## h-BN (P63/mmc), Si on B's site next to Si on B's site, at the measured lattice, charge +1, spin 1/2, about C1 symmetry, nucleus: Si with 4 N at 1.65 to 1.93 Å, part of the defect, 2.81 Å from the atom with the most spin
r²SCAN on HSE06 geometries results
net spin on the atom (in its Voronoi cell): 0.005 electrons